Crystal; Space group; System; Method; Remark; Result
Ag5Ir; No. 65; -; r²SCAN; without LO-TO splitting; maximum zone-center phonon frequency (no LO-TO splitting) 179 cm-1
MgAlPSe; R3m; -; PET-OMat-S (machine-learned potential); -; compression modulus 60 GPa
Cr3Rb3SSe5; No. 8; -; GGA-PBEsol; -; E_form -0.78 eV per atom
Ca2Cu4SeTe3; No. 8; -; r²SCAN; -; directionally averaged hole effective mass (harmonic mean) 0.286 m₀
GaMn; No. 63; applied [100]–[010] shear of +1.2%; r2SCAN+rVV10; -; net magnetization 1.66 μ_B/atom
Cu2GaInSe4; No. 121; -; r²SCAN; doubtful; lattice thermal conductivity perpendicular to the c axis at 300 K 6.954 W/mK
LaYRuPd; F-43m; -; r²SCAN; -; E_form -0.51 eV per atom
AgLaNi4; No. 216; -; HSE; doubtful: it includes the strain energy of another functional's geometry; E_form -0.13 eV per atom
InY2Zn; No. 225; +1.5% equibiaxial strain in (110), other strain components zero; r2SCAN+SOC; -; calculated VBM–CBM gap 0.00 eV
Co2MgNi2Sc; No. 44; -; LDA; doubtful: it includes the strain energy of another functional's geometry; alloy formation enthalpy from the F-43m parent compounds MgScNi4 and MgScCo4 23.86 meV/atom
Pb3Se2Te2Zn; No. 38; -; HISS; -; V/N 31.1 Å³ per atom
AuClS2; No. 20; fixed AuS2Br cell; r2SCAN+D3(BJ); -; lowest ω_opt(Γ) (< 0 if imaginary) 41.45 cm-1
CHf2N2Ta; No. 107; -; r²SCAN; -; "mean density of states in a window of roughly ±0.2 eV centred on E_F 0.262 states/eV per atom; direction-averaged Drude plasma frequency 6.781 eV; in-plane Drude plasma frequency 7.938 eV; unscreened plasma frequency along c 3.456 eV; direction-averaged ρλ 9.532 10⁻¹⁶ Ω m²; basal-plane resistivity scaling figure of merit (ρ_0λ) 7.204 10⁻¹⁶ Ω m²"
IrAlS; Pmn21; -; GGA-PBEsol; -; effective mass of electrons 0.61 m₀
BaCu2P2Zn; No. 164; -; GGA-PBEsol; doubtful: the cell is unstable against strain in DFT; "stiffness matrix element C11 156.9 GPa; stiffness matrix element C12 74.18 GPa; stiffness matrix element C13 50.33 GPa; stiffness matrix element C33 143.1 GPa; stiffness matrix element C44 -48.64 GPa"
Y4Co4InGa; C2/m; -; GGA-PBEsol; -; net magnetization 0.08 μ_B/atom